First-principles data

An O atom (bonded to 1 In and 2 Ga at 1.83 to 2.07 Å) in underdense amorphous InGaZnO4 of density 5.24 g/cm³ (pristine, quenched model 4) was studied in LAK on r2SCAN geometries (remark: such values missed their lab check; a learned potential made the glass), where its quadrupole coupling C_Q of ¹⁷O equals 4.25 MHz.
Within PBEsol, randomly distributed Ru vacancies in RuSi (space group No. 221) (concentration 12% on the ruthenium sublattice, 6.1 per 100 sites overall) is found to have a density of 8.02 g/cm³ and a volume change from the perfect crystal with as many sites (uncertain by 0.5 points or more) of -2.3 %.
Within r2SCAN+rVV10, selenium ad-atom on a single freestanding sheet of 2H-phase WSe2 (remark: not checked against measurements) is found to have a binding energy of the free neutral atom to the sheet (positive if bound) of 1.26 eV.
the elementary step *AlI + *H → *Al + *HI on the Al-terminated (110) surface of Al3Ta was studied in harmonic transition-state theory on optB88-vdW//rev-vdW-DF2 (remark: the same calculation in rev-vdW-DF2 missed its lab check on barriers; the surface itself rearranges; probably too high; only an estimate, as no saddle converged), where its log10 of the forward rate constant in s⁻¹ (200 °C, per site at unit coverages) equals 2.3, its log10 of the forward rate constant in s⁻¹ (300 °C, per site at unit coverages) equals 4.5 and its log10 of the forward rate constant in s⁻¹ (400 °C, per site at unit coverages) equals 6.1.